1. CsVAs2S7 [C2]: r2SCAN meta-GGA magnetic moment per atom 0.18 μB per atom
2. In<sub>2</sub>Ti<sub>3</sub> [R-3m]: r2SCAN meta-GGA magnetic moment per atom 0.33 μB per atom
3. TiYO<sub>3</sub> [R3c]: DFT (PBEsol) magnetic moment per atom 0.20 μB per atom [experiment: TiYO3 (phase not stated): saturation moment per atom = 0.168 μB (4.2 K, b and c are easy axes, magnetization)]
4. Ni<sub>3</sub>Rh [Pm-3m]: rVV10 magnetic moment per atom 0.70 μB per atom
5. Hf4Fe [I4/m], (100) surface, 7.7 Å film: r2SCAN+rVV10 magnetic moment per atom 0.15 μB per atom
6. AuPd<sub>2</sub>Cr [P4/mmm]: r2SCAN+SOC magnetic moment per atom 0.91 μB per atom
7. CuNi<sub>3</sub>Co<sub>2</sub> [P-3m1]: r2SCAN meta-GGA magnetic moment per atom 0.95 μB per atom
8. Mn4FePtNi4, (110) film, about 9 Å thick (on the ordered crystal's own axes): DFT (PBEsol) magnetic moment per atom 2.15 μB per atom